Simulation summary

At the PBE0-D3(BJ)/SMD//B3LYP-D4 with no outer waters level, the formation of [Ga(C4H4O5)(H2O)3]⁺ from [Ga(H2O)6]³⁺ and C4H4O5²⁻ in aqueous solution with release of 3 H2O (ligand, in any protonation state: L-malate) (remark: the same calculation in ωB97M-V/SMD missed its lab check; the method's mean absolute error on like measurements is 8.8 log units) shows a log10 of the stability constant at 25 °C of 24.2.
At the ωB97M-V/SMD//B3LYP-D4 with 12 explicit outer waters level, the aqueous equilibrium [Au(NH3)(H2O)3]³⁺ + NH3 ⇌ [Au(NH3)2(H2O)2]³⁺ + H2O (remark: this method missed its lab check; the method's mean absolute error on like measurements is 1.8 log units; a structure keeps a stray imaginary mode) shows a log10 of the stability constant at 25 °C of 12.6 and a standard reaction Gibbs energy at 25 °C of -72.0 kJ mol⁻¹.
At the r2SCAN-D4/SMD//B3LYP-D4 with no outer waters level, the reaction of [Mn(H2O)6]²⁺ with H2PO4⁻ in water to give [Mn(H2PO4)(H2O)5]⁺ and H2O (ligand, in any protonation state: phosphate) (remark: the same calculation in ωB97M-V/SMD missed its lab check; the method's mean absolute error on like measurements is 8.8 log units) shows a log10 of the stability constant at 25 °C of 5.9.
According to PBE0-D3(BJ)/SMD//B3LYP-D4 with 12 explicit outer waters, the aqueous equilibrium [Fe(CN)3(H2O)3]⁻ + CN⁻ ⇌ [Fe(CN)4(H2O)2]²⁻ + H2O (ligand, in any protonation state: cyanide) (remark: the same calculation in ωB97M-V/SMD missed its lab check; the method's mean absolute error on like measurements is 2.2 log units; a species may have a lower form) has a log10 of the stability constant at 25 °C of 5.4.
According to r2SCAN-D4/SMD//B3LYP-D4 with no outer waters, the aqueous-phase ligand substitution step [Fe(H2O)6]²⁺ + C6H5N3 ⇄ [Fe(C6H5N3)(H2O)5]²⁺ + H2O (ligand, in any protonation state: benzotriazole) (remark: the same calculation in ωB97M-V/SMD missed its lab check; the method's mean absolute error on like measurements is 8.8 log units) has a log10 of the stability constant at 25 °C of 0.3.
At the PBE0-D3(BJ)/SMD//B3LYP-D4 with 12 explicit outer waters level, the ligand-exchange equilibrium [Ru(H2O)6]²⁺ + C2H8N2 ⇌ [Ru(C2H8N2)(H2O)4]²⁺ + 2 H2O in water (ligand, in any protonation state: ethylenediamine) (remark: the same calculation in ωB97M-V/SMD missed its lab check; the method's mean absolute error on like measurements is 2.2 log units; a structure keeps a stray imaginary mode) shows a log10 of the stability constant at 25 °C of 21.0.
At the ωB97M-V/C-PCM//B3LYP-D4 with no outer waters level, the aqueous equilibrium [Cu(H2O)6]²⁺ + C7H3NO4²⁻ ⇌ [Cu(C7H3NO4)(H2O)2] + 4 H2O (ligand, in any protonation state: dipicolinate) (remark: the same calculation in ωB97M-V/SMD missed its lab check) shows a log10 of the stability constant at 25 °C of 32.6.
According to r2SCAN-D4/SMD//B3LYP-D4 with 12 explicit outer waters, the aqueous equilibrium [TiF6]²⁻ + F⁻ ⇌ [TiF7]³⁻ (remark: the same calculation in ωB97M-V/SMD missed its lab check; the method's mean absolute error on like measurements is 1.9 log units; a species often fell apart among outer waters) has a log10 of the stability constant at 25 °C of -13.3.
At the DLPNO-CCSD(T)/CBS//B3LYP-D4 plus ωB97M-V/SMD solvation with no outer waters level, the aqueous equilibrium [Cu(C2H4NO2)(H2O)] + C2H4NO2⁻ ⇌ [Cu(C2H4NO2)2]⁻ + H2O (ligand, in any protonation state: glycinate) (remark: the same calculation in ωB97M-V/SMD missed its lab check; the method's mean absolute error on like measurements is 9.5 log units) shows a log10 of the stability constant at 25 °C of 7.4.
According to ωB97M-V/C-PCM//B3LYP-D4 with no outer waters, the aqueous-phase ligand substitution step [Hg(H2O)6]²⁺ + C3H4N2 ⇄ [Hg(C3H4N2)(H2O)5]²⁺ + H2O (ligand, in any protonation state: imidazole) (remark: the same calculation in ωB97M-V/SMD missed its lab check) has a log10 of the stability constant at 25 °C of 10.3.
At the ωB97M-V/SMD//B3LYP-D4 with 12 explicit outer waters level, the aqueous equilibrium [GaCl4]⁻ + Cl⁻ ⇌ [GaCl5]²⁻ (remark: this method missed its lab check; the method's mean absolute error on like measurements is 1.8 log units; a species often fell apart among outer waters) shows a log10 of the stability constant at 25 °C of -5.4 and a standard reaction Gibbs energy at 25 °C of 30.6 kJ mol⁻¹.
According to ωB97M-V/C-PCM//B3LYP-D4 with no outer waters, the aqueous equilibrium [Cr(HO2)(H2O)5]²⁺ + HO2⁻ ⇌ [Cr(HO2)2(H2O)4]⁺ + H2O (ligand, in any protonation state: peroxide) (remark: the same calculation in ωB97M-V/SMD missed its lab check) has a log10 of the stability constant at 25 °C of 27.6.